Calculations on the (110) surface of 3C-SiC (F-43m) (9.2 Å film, hydrogen-capped) with HSE06+D3(BJ) yield an electron affinity of 2.77 eV.